{"formula": "RuRh4", "sg": "I4/m", "xc": "DFT-r2SCAN", "ΔHf [eV atom⁻¹]": 0.0}